Computed values

Q: What does a tunnelling model on r2SCAN (VASP, relaxed, force limit: 0.01) give for Ga-doped a-Ti0.33Si0.67/Si contact sample 2 (dopant on Si site 3, layer 1, coordination: 2 Ti + 4 Si)?
A: The log10 of the specific contact resistivity in Ω·cm² is -9.07.

Q: What does a tunnelling model on r2SCAN (VASP, relaxed) give for Si0.5Ge0.5 contacted by an amorphous Ti0.33(Si,Ge)0.67 film incorporating gallium on silicon site 7 (adjacent to 4 Ti, 2 Ge and 2 Si, sample 4)?
A: The log10 of the specific contact resistivity in Ω·cm² is -8.90.

Q: What does a tunnelling model on r2SCAN (VASP, relaxed) give for As for Ge in the film (site 24, with 7 Ti as neighbours) at a contact of amorphous Ti0.50(Si,Ge)0.50 on Si0.5Ge0.5, wide sample 6?
A: The log10 of the specific contact resistivity in Ω·cm² is -8.86.

Task: estimate the a tunnelling model on HSE06 (VASP, unrelaxed) result for Sb substituting for Si in plane 3 (site 4, 4 Si neighbors) at the a-Ti0.50Si0.50/Si interface, sample 14.
Answer: log10 of the specific contact resistivity in Ω·cm² -9.42